When KZr5O2N4 (R-3m, No. 166) is calculated with DFT (r2SCAN), the shear modulus of elasticity is 114 GPa and the Young's modulus is 283 GPa.

When CuZn2GaTe4 (Pmn21) is calculated with DFT (r2SCAN), the shear modulus of elasticity is 26 GPa and the Young's modulus is 67 GPa.

We ran r2SCAN+U on Sr8Ti7O20(O2)2 (Aea2, No. 41) and found that its shear modulus of elasticity is 79 GPa and its Young's modulus is 200 GPa.

We ran DFT (r2SCAN) on ZnWN2 (R3m, No. 160) and found that its shear modulus of elasticity is 121 GPa and its Young's modulus is 316 GPa.

We ran DFT (r2SCAN) on CdZn2Sn3O9 (P3c1) and found that its shear modulus of elasticity is 81 GPa and its Young's modulus is 213 GPa.

When AlTaN2 (P3m1, No. 156) is calculated with DFT (r2SCAN), the shear modulus of elasticity is 132 GPa and the Young's modulus is 339 GPa.

When tantalum diarsenide (C2/m, No. 12) is calculated with DFT (r2SCAN), the shear modulus of elasticity is 106 GPa and the Young's modulus is 255 GPa.

We ran DFT (r2SCAN) on AlGeTaO6 (Pbcn, No. 60) and found that its shear modulus of elasticity is 143 GPa and its Young's modulus is 361 GPa.

When Li2Ca2Sn2Te5 (P-3m1, No. 164) is calculated with DFT (r2SCAN), the shear modulus of elasticity is 22 GPa and the Young's modulus is 56 GPa.

We ran DFT (r2SCAN) on NiAuGa4 (P4/mmm, No. 123) and found that its shear modulus of elasticity is 37 GPa and its Young's modulus is 99 GPa.

We ran DFT (r2SCAN) on GaAl2Ge2As3 (R3m, No. 160) and found that its shear modulus of elasticity is 47 GPa and its Young's modulus is 117 GPa.

We ran r2SCAN+rVV10 on KTi6Nb3Pb3Sn2 (C2/m) and found that its shear modulus of elasticity is 20 GPa and its Young's modulus is 53 GPa.

We ran r2SCAN+rVV10 on MgW2N4 (R-3m, No. 166) and found that its shear modulus of elasticity is 94.7 GPa and its Young's modulus is 240 GPa.

We ran DFT (r2SCAN) on ordered Ba0.5Sr1.5Ge (P21/m, No. 11) and found that its shear modulus of elasticity is 17 GPa and its Young's modulus is 44 GPa.

We ran DFT (r2SCAN) on Sc3Ti6N8 (P-31m, No. 162) and found that its shear modulus of elasticity is 167 GPa and its Young's modulus is 403 GPa.

When VRe4B3 (I4/mcm, No. 140) is calculated with DFT (PBEsol), the shear modulus of elasticity is 126 GPa and the Young's modulus is 338 GPa.

When Bi2Mg7NiO11 (Aem2, No. 39) is calculated with r2SCAN+U, the shear modulus of elasticity is 71 GPa and the Young's modulus is 176 GPa.

When Ba4Ta2Se9 (C2/c, No. 15) is calculated with DFT (r2SCAN), the shear modulus of elasticity is 15 GPa and the Young's modulus is 39 GPa.

When Rb3Cr7O12 (C2/m, No. 12) is calculated with DFT (r2SCAN), the shear modulus of elasticity is 65 GPa and the Young's modulus is 165 GPa.

When Ba4SnGe (P21/m) is calculated with DFT (r2SCAN), the shear modulus of elasticity is 12 GPa and the Young's modulus is 30 GPa.

When Hf3TaNi4InSn3 (P-42m, No. 111) is calculated with DFT (r2SCAN), the shear modulus of elasticity is 85 GPa and the Young's modulus is 214 GPa.

We ran DFT (r2SCAN) on Hf2In2N (P63/mmc, No. 194) and found that its shear modulus of elasticity is 66 GPa and its Young's modulus is 167 GPa.

We ran DFT (r2SCAN) on Sc5Ni3 (P4/ncc, No. 130) and found that its shear modulus of elasticity is 24 GPa and its Young's modulus is 66 GPa.

When CsTaS3 (P21, No. 4) is calculated with r2SCAN+rVV10, the shear modulus of elasticity is 12 GPa and the Young's modulus is 29 GPa.